First-principles data

compound & symmetry & case & method & remark & ¹⁴N principal hyperfine coupling constant (smallest in magnitude) [MHz] & principal component of A(¹⁴N) with the second-largest magnitude [MHz] & ¹⁴N hyperfine A-tensor eigenvalue with the largest absolute value [MHz] & core spin-polarisation contribution to the ¹⁴N Fermi contact term [MHz] \\
\hline
aluminum nitride (AlN) & - & Hf_Al-Ti_Al complex, charge -1, spin 3/2, about C1 symmetry, nucleus: N with 4 Al at 1.87 to 1.92 Å, 3.53 Å from the atom with the most spin & HSE06 & the ground state is unsure & 4.29 & 4.33 & 5.72 & -0.28 \\
monoclinic zirconium oxide & P2_1/c, No. 14 & N_O-N_O complex, charge +1, spin 1/2, on the O site with 3 Zr at a mean 2.09 Å and the O site with 3 Zr at a mean 2.09 Å, about C1 symmetry, nucleus: N with 1 N at 1.35 Å and 3 Zr at 2.21 to 2.22 Å, part of the defect, 1.35 Å from the atom with the most spin & HSE06 & - & -9.46 & -10.3 & 29.3 & -12.6 \\
hexagonal boron nitride & - & N_B defect, at the measured lattice, charge +1, spin 1/2, about D3h symmetry, nucleus: N with 3 N at 1.38 Å, part of the defect and with the most spin & HSE06 & - & 6.05 & 6.05 & 104 & -33.9 \\
beta-Si3N4 & P63/m & B on Si's site next to Mg on Si's site, charge 0, spin 1/2, about C1 symmetry, nucleus: N with 1 N at 1.44 Å, 1 Si at 1.85 Å and 1 Mg at 2.06 Å, with the most spin & HSE06 & - & -2.45 & -3.47 & 113 & -38.5 \\
wurtzite GaN & P63mc & Rh on Ga's site, charge +1, spin 1/2, about C1 symmetry, nucleus: N with 3 Ga at 1.94 to 1.98 Å and 1 Rh at 2.00 Å, 2.0 Å from the atom with the most spin & HSE06 & - & 13.9 & 15.3 & 41.4 & -8.08 \\